Crystal	Symmetry	System	Functional	Remark	Result
intermetallic TiTaNbMo6 (110)	Fmm2, no. 42	8.6 Å thin film	DFT-PBEsol	-	E_vac − E_F 4.16 eV
intermetallic Ti3Ni2 (110)	P4/mmm, no. 123	6.3 Å thin film	DFT (r2SCAN)	-	E_vac − E_F 3.94 eV
intermetallic MgTiPdIn	P4mm, no. 99	neutral vacancy on the In sublattice, 32-atom supercell, referenced to the pure elements	hybrid DFT (HSE06)	doubtful: it includes the strain energy of another functional's geometry	formation energy E_f 1.69 eV
Ca3Ni4Si4 (calcium nickel silicide)	I-43m, no. 217	neutral vacancy on the Ca sublattice, 33-atom supercell, referenced to the pure elements	hybrid DFT (HSE06)	doubtful: it includes the strain energy of another functional's geometry	formation energy E_f 2.28 eV
Hf2CuAgGe4 (hafnium copper silver germanide)	P-4m2, no. 115	-	DFT-PBEsol	-	D(E) averaged from about 0.4 eV below to about 0.4 eV above E_F 0.362 states/eV per atom; ΔH_mix relative to HfCuGe2 (P4/nmm) and HfAgGe2 (P4/nmm) 15.31 meV/atom
intermetallic Ti4V9	R-3m, no. 166	neutral vacancy on the vanadium sublattice (14-fold site), 52-atom simulation cell	DFT (r2SCAN)	-	maximum atomic displacement in the host lattice 0.668 angstrom
Sn2Si3C2Ge3	C2	Ga substituting for Sn, 1 in 6	DFT (r2SCAN)	-	a-axis lattice constant 11.32 angstrom; b-axis lattice constant 5.250 angstrom; c-axis lattice parameter 8.175 angstrom; average nearest-neighbor distance at the doped site 2.084 angstrom; relative variation of the volume per atom -1.497 %
MgY2Ag	-	(110) film, about 10 Å thick	optB88-vdW	-	calculated E_g 0.00 eV